Calculated properties

Q: What does SevenNet-0 (machine-learned potential) give for LaNiCuSi$_{2}$ (P4/nmm) ((001) biaxial strain, ε$_{∥}$ = +1.5%, ε$_{⊥}$ = 0)?
A: The strain energy per atom is 5.319 meV/atom and the mean in-plane normal stress in the tension-positive convention is 3.297 GPa.

Q: What does Stillinger-Weber (force field) give for Hg$_{2}$Zn$_{2}$S$_{3}$Te (R3m) (ε$_{biax}$ = +1% in the (11$\bar{2}$0) plane)?
A: The strain energy per atom is 1.620 meV/atom and the mean in-plane normal stress in the tension-positive convention is 1.060 GPa.

Q: What does MACE-MPA-0 (machine-learned potential) give for gamma-dinickel orthosilicate ((001) biaxial strain, ε$_{∥}$ = +3%, ε$_{⊥}$ = 0)?
A: The strain energy per atom is 26.53 meV/atom and the mean in-plane normal stress in the tension-positive convention is 13.30 GPa.

Task: estimate the SevenNet-0 (machine-learned potential) result for Y$_{2}$Pt$_{4}$ZnGa$_{3}$ (P$\bar{4}$m2) (-1.2% strain applied along the [110] axis).
Answer: strain energy per atom 0.586 meV/atom and σ$_{uniaxial}$ (tensile > 0) -0.870 GPa

Q: What does PBEsol give for Ba$_{5}$Hf$_{4}$O$_{13}$ (I4/mmm) (-2% strain applied along the [001] axis)?
A: The strain energy per atom is 5.122 meV/atom and the σ$_{uniaxial}$ (tensile > 0) is -5.428 GPa.

Task: estimate the PET-MAD-S 1.6 (machine-learned potential) result for MgRuCuZn (Pmmm) (ε$_{biax}$ = +2.4% in the (001) plane).
Answer: strain energy per atom 10.41 meV/atom and mean in-plane normal stress in the tension-positive convention 4.801 GPa

Q: What does r2SCAN give for N-niobia (ε$_{biax}$ = -3.6% in the (001) plane) (remark: doubtful: the cell isn't fully relaxed)?
A: The strain energy per atom is 44.41 meV/atom and the mean in-plane normal stress in the tension-positive convention is -13.76 GPa.

Q: What does PBEsol give for Pt$_{4}$NiCu$_{5}$ (P4/mmm) (ε$_{biax}$ = -1% in the (001) plane)?
A: The strain energy per atom is 1.266 meV/atom and the mean in-plane normal stress in the tension-positive convention is -1.531 GPa.

Task: estimate the SevenNet-l3i5 (machine-learned potential) result for perovskite potassium trifluoronickelate (ε$_{biax}$ = +1.5% in the (001) plane).
Answer: strain energy per atom 2.789 meV/atom and mean in-plane normal stress in the tension-positive convention 2.145 GPa

Task: estimate the MACE-MPA-0 (machine-learned potential) result for LaSc$_{2}$Si$_{4}$ (Immm) (ε$_{biax}$ = -0.5% in the (001) plane).
Answer: strain energy per atom 0.590 meV/atom and mean in-plane normal stress in the tension-positive convention -0.977 GPa

Task: estimate the r²SCAN+rVV10 result for AuCoO2 (P63/mmc) (-2.25% uniaxial strain along [0001]).
Answer: strain energy per atom 6.896 meV/atom and σ$_{uniaxial}$ (tensile > 0) -9.186 GPa

Q: What does r2SCAN give for Hf$_{2}$ZrTiO$_{8}$ (P$\bar{4}$2m) (ε$_{biax}$ = +1% in the (001) plane)?
A: The strain energy per atom is 2.744 meV/atom and the mean in-plane normal stress in the tension-positive convention is 4.581 GPa.

Task: estimate the r²SCAN+D3(BJ) result for orthorhombic silicon(IV) sulfide (+2% strain applied along the [001] axis).
Answer: strain energy per atom 3.876 meV/atom and σ$_{uniaxial}$ (tensile > 0) 2.656 GPa

Q: What does MACE-MPA-0 (machine-learned potential) give for famatinite-type Cu$_{3}$AsSe$_{4}$ (ε$_{biax}$ = +0.5% in the (110) plane)?
A: The strain energy per atom is 0.263 meV/atom and the mean in-plane normal stress in the tension-positive convention is 0.378 GPa.

Q: What does r2SCAN give for In$_{3}$AsS$_{3}$ (Cm) (ε$_{biax}$ = -0.75% in the (010) plane)?
A: The strain energy per atom is 0.735 meV/atom and the mean in-plane normal stress in the tension-positive convention is -0.507 GPa.

Q: What does PBEsol give for Cd$_{4}$Zn$_{4}$Se$_{7}$Te (P3m1) (shear strain of +2.25% between the [11$\bar{2}$0] and [0001] directions)?
A: The strain energy per atom is 0.608 meV/atom and the shear stress τ is 0.337 GPa.

Task: estimate the r2SCAN result for wurtzite-stannite Cu2HgGeS4 (Pmn21) (+0.75% biaxial strain in the (010) plane).
Answer: strain energy per atom 0.847 meV/atom and mean in-plane normal stress in the tension-positive convention 0.969 GPa

Q: What does r²SCAN+D3(BJ) give for silver tetrachloroaurate (AgAuCl$_{4}$) (C2/m) (+1.5% strain applied along the [001] axis)?
A: The strain energy per atom is 0.401 meV/atom and the σ$_{uniaxial}$ (tensile > 0) is 0.440 GPa.

Q: What does PET-OMat-S (machine-learned potential) give for Cd5SSeTe3 (Cm) (biaxial ε_∥ = +1.5%, (001) plane)?
A: The strain energy per atom is 1.822 meV/atom and the mean in-plane normal stress in the tension-positive convention is 0.605 GPa.

Q: What does r2SCAN give for SiGe$_{7}$ (P$\bar{4}$m2) (+3% strain applied along the [001] axis)?
A: The strain energy per atom is 6.631 meV/atom and the σ$_{uniaxial}$ (tensile > 0) is 3.368 GPa.

Task: estimate the r2SCAN result for In7AlSb8 (Amm2) (-3% uniaxial strain along [010], other dimensions held).
Answer: strain energy per atom 8.309 meV/atom and σ$_{uniaxial}$ (tensile > 0) -2.644 GPa

Q: What does PET-OMat-S (machine-learned potential) give for Ba$_{2}$HfGeO$_{6}$ (P4/mmm) (+1% strain applied along the [100] axis)?
A: The strain energy per atom is 0.966 meV/atom and the σ$_{uniaxial}$ (tensile > 0) is 2.230 GPa.

Q: What does r2SCAN give for tetragonal copper cadmium germanium selenide (ε$_{biax}$ = -2% in the (001) plane)?
A: The strain energy per atom is 4.473 meV/atom and the mean in-plane normal stress in the tension-positive convention is -1.522 GPa.

Task: estimate the PBEsol result for Mg4ZnSeTe4 (Cm) (+0.75% biaxial strain in the (001) plane).
Answer: strain energy per atom 0.527 meV/atom and mean in-plane normal stress in the tension-positive convention 0.380 GPa

Task: estimate the SevenNet-l3i5 (machine-learned potential) result for Au$_{3}$Ag$_{4}$ (Immm) (+1.5% strain applied along the [100] axis).
Answer: strain energy per atom 0.738 meV/atom and σ$_{uniaxial}$ (tensile > 0) 0.817 GPa

Q: What does PBEsol give for Fe$_{4}$NiGa$_{2}$ (R$\bar{3}$m) (ε$_{biax}$ = +0.75% in the (0001) plane) (remark: doubtful)?
A: The strain energy per atom is 1.721 meV/atom.

Q: What does PET-MAD-S 1.6 (machine-learned potential) give for orthorhombic dichromium boride (+4.5% strain along [100], no Poisson relaxation)?
A: The strain energy per atom is 25.13 meV/atom and the σ$_{uniaxial}$ (tensile > 0) is 18.62 GPa.

Q: What does PBEsol give for wurtzite indium mononitride (shear strain of +1.12% between the [1$\bar{1}$00] and [11$\bar{2}$0] directions)?
A: The strain energy per atom is 0.323 meV/atom and the shear stress τ is 0.585 GPa.

Task: estimate the PET-OMat-S (machine-learned potential) result for Sr$_{2}$VGeO$_{6}$ (Fm$\bar{3}$m) (shear strain of +1.5% between the [001] and [110] directions).
Answer: strain energy per atom 0.936 meV/atom and shear stress τ 1.702 GPa

Task: estimate the CHGNet 0.3.0 (machine-learned potential) result for alpha-Sr$_{2}$VO$_{4}$ (ε$_{biax}$ = +1.5% in the (001) plane).
Answer: strain energy per atom 0.902 meV/atom and mean in-plane normal stress in the tension-positive convention 0.287 GPa

Task: estimate the PET-MAD-S 1.6 (machine-learned potential) result for Al$_{6}$GaP$_{4}$As$_{3}$ (R3m) (ε$_{biax}$ = -1.6% in the (0001) plane).
Answer: strain energy per atom 6.067 meV/atom and mean in-plane normal stress in the tension-positive convention -2.871 GPa

Task: estimate the r2SCAN result for Co$_{4}$RhNiAl$_{6}$ (Imm2) (-0.5% strain applied along the [001] axis) (remark: doubtful).
Answer: strain energy per atom 0.307 meV/atom and σ$_{uniaxial}$ (tensile > 0) -1.356 GPa